Calculated properties

Q: What does HSE03 give for a neutral Cu vacancy defect in Ag1 Cu1 Hf2 in P4mm, No. 99 (32 atoms/cell)?
A: The density of states within about 0.4 eV of the Fermi level is 0.460 states/eV per atom.

Task: estimate the HSE12 result for Cd substituting for Ga in RuPdGaAl in Pmmm (1 in 8).
Answer: density of states within about 0.4 eV of the Fermi level 0.138 states/eV per atom

Task: estimate the HSE06 hybrid DFT result for Ti2TaNbC4 in Pmmm.
Answer: density of states within about 0.4 eV of the Fermi level 0.204 states/eV per atom

Task: estimate the MS0 result for substitutional Sb on the Pt site (site 1 of 2) in Pt3 Te8 Ti1 in P-3m1, No. 164 (substituted fraction x = 1/12).
Answer: density of states within about 0.4 eV of the Fermi level 0.434 states/eV per atom

Q: What does r2SCAN meta-GGA give for Ba8Mg in I4/mmm?
A: The density of states within about 0.4 eV of the Fermi level is 1.371 states/eV per atom.

Q: What does r2SCAN meta-GGA give for Cu3 Mg2 Si4 Sr2 Zn1 in Cm, No. 8?
A: The density of states within about 0.4 eV of the Fermi level is 0.365 states/eV per atom and the energy of mixing from SrMgZn2Si2 and SrMgCu2Si2 in the P-3m1 structure is 5.619 meV/atom.

Q: What does HSE12 give for C substituting for N (site 3 of 6) in In2Al2N3Sb in Pm (1 in 12)?
A: The density of states within about 0.4 eV of the Fermi level is 0.064 states/eV per atom.

Q: What does WC give for substitutional Cu on the Ni site (site 1 of 4) in Co2 Ni9 Pt1 in P4/mmm, No. 123 (with 5.56% copper)?
A: The density of states within about 0.4 eV of the Fermi level is 1.346 states/eV per atom, the spin polarisation near the Fermi level is -65.71 %, the net spin moment of the cell is 18.52 μB and the largest spin moment on one atom is 1.763 μB.

Q: What does HSE06 hybrid DFT give for substitutional Zn on the Si site in Cu2 Hf1 Si2 in I4/mmm, No. 139 (substituted fraction x = 1/10)?
A: The density of states within about 0.4 eV of the Fermi level is 0.175 states/eV per atom.

Task: estimate the DFT (PBEsol) result for V substituting for Ta (site 3 of 3) in ZrTa5Al2C4 in P-3m1 (1 in 20).
Answer: density of states within about 0.4 eV of the Fermi level 0.283 states/eV per atom

Q: What does r2SCAN+D3(BJ)-ATM give for S2 Sc4 Zn1 in P21/m, No. 11?
A: The density of states within about 0.4 eV of the Fermi level is 0.612 states/eV per atom.

Q: What does r2SCAN+rVV10 give for a neutral Fe vacancy defect in B2 Co1 Fe1 La1 in I-4m2, No. 119 (25 atoms/cell)?
A: The density of states within about 0.4 eV of the Fermi level is 0.561 states/eV per atom.

Q: What does r2SCAN meta-GGA give for Mn4 P2 U1 in P42/mnm, No. 136?
A: The density of states within about 0.4 eV of the Fermi level is 1.296 states/eV per atom.

Task: estimate the DFT (PBEsol) result for substitutional Sb on the Ti site in Rh1 Ti2 in I4/mmm, No. 139 (with 10% antimony).
Answer: density of states within about 0.4 eV of the Fermi level 0.695 states/eV per atom

Q: What does r2SCAN+SOC give for TaAu5 in Amm2?
A: The density of states within about 0.4 eV of the Fermi level is 0.496 states/eV per atom.

Task: estimate the r2SCAN meta-GGA result for Rh1 Ru1 in P-3m1, No. 164.
Answer: density of states within about 0.4 eV of the Fermi level 1.160 states/eV per atom

Task: estimate the HISS result for neutral interstitial Ag in Ag1 Mg5 Rh1 in P4/mmm, No. 123 (28 atoms/cell).
Answer: density of states within about 0.4 eV of the Fermi level 0.337 states/eV per atom

Q: What does r2SCAN meta-GGA give for YNiAu in P21/c?
A: The density of states within about 0.4 eV of the Fermi level is 0.632 states/eV per atom.

Q: What does r2SCAN meta-GGA give for substitutional Sr on the Ba site in Ba2 In3 Mg1 Pd4 in C222, No. 21 (substituted fraction x = 1/6)?
A: The density of states within about 0.4 eV of the Fermi level is 0.500 states/eV per atom.

Q: What does DFT (PBEsol) give for substitutional Al on the Zn site in Cu2 Mg3 P4 Zn2 in P-3m1, No. 164 (substituted fraction x = 1/8)?
A: The density of states within about 0.4 eV of the Fermi level is 0.142 states/eV per atom.

Task: estimate the DFT (PBEsol) result for a neutral P-on-As antisite defect (next to 2 Nb and 4 Ta) in As3 Nb4 P3 Ta2 in Cm, No. 8 (36 atoms/cell).
Answer: density of states within about 0.4 eV of the Fermi level 0.248 states/eV per atom

Q: What does DFT (PBEsol) give for Au1 Cu2 Zn1 in I4/mmm, No. 139?
A: The density of states within about 0.4 eV of the Fermi level is 0.295 states/eV per atom.

Q: What does r2SCAN meta-GGA give for Pt4 Sr4 Y1 in C2/m, No. 12?
A: The density of states within about 0.4 eV of the Fermi level is 0.416 states/eV per atom.

Q: What does MS-PBEl give for Ba1 Cu1 Ir1 Ni1 in R3m, No. 160?
A: The density of states within about 0.4 eV of the Fermi level is 0.825 states/eV per atom.

Q: What does rVV10 give for a neutral Nb-on-Te antisite defect (site 2 of 3) in Hf1 Nb1 Se1 Te3 in Pm, No. 6 (24 atoms/cell)?
A: The density of states within about 0.4 eV of the Fermi level is 0.519 states/eV per atom.

Q: What does r2SCAN+SOC give for Ir1 Sc1 Ti1 in Pnma, No. 62?
A: The density of states within about 0.4 eV of the Fermi level is 0.881 states/eV per atom.

Q: What does BEEF-vdW give for Ta3 Ti1 in P4/mmm, No. 123?
A: The density of states within about 0.4 eV of the Fermi level is 1.536 states/eV per atom.

Task: estimate the r2SCAN meta-GGA result for C1 Hf6 N7 Zr2 in Pmmm, No. 47.
Answer: density of states within about 0.4 eV of the Fermi level 0.268 states/eV per atom

Task: estimate the DFT (PBEsol) result for CaMgY2 in P4mm.
Answer: density of states within about 0.4 eV of the Fermi level 1.272 states/eV per atom

Task: estimate the r2SCAN meta-GGA result for Co substituting for Fe in Ru3FeGa2 in P4/mmm (1 in 4) (remark: doubtful: the cells may be in different spin or electronic states, so their differences needn't come from the stated change).
Answer: density of states within about 0.4 eV of the Fermi level 0.755 states/eV per atom, spin polarisation near the Fermi level -10.76 % and net spin moment of the cell 2.46 μB

Q: What does r2SCAN+D3(BJ)-ATM give for substitutional P on the N site in Ca1 La2 N1 Sn1 in P2/m, No. 10 (substituted fraction x = 1/6)?
A: The density of states within about 0.4 eV of the Fermi level is 0.481 states/eV per atom.

Task: estimate the DFT (PBEsol) result for neutral interstitial Cl in Cl6 Mo1 Na1 in R-3, No. 148 (32 atoms/cell).
Answer: density of states within about 0.4 eV of the Fermi level 0.457 states/eV per atom, spin polarisation near the Fermi level 62.59 %, net spin moment of the cell 2.998 μB and largest spin moment on one atom 0.891 μB